Computed values

We ran HSE06 at r2SCAN's lattice on the La-H pair (La_Hf–H_i) in m-HfO2 (defect charge 0, C1 point symmetry) and found that its bond length r(H–O) in the defect centre is 0.974 Å and its H···O distance from the defect H atom to the nearest acceptor it points toward is 1.875 Å.
We ran PBEsol at r2SCAN's lattice on the Y-H pair (Y_Zr–H_i) in zircon (ZrSiO4) (defect charge 0, C1 point symmetry) (remark: the structure may be metastable in r2SCAN) and found that its bond length r(H–O) in the defect centre is 1.021 Å and its H···O distance from the defect H atom to the nearest acceptor it points toward is 1.762 Å.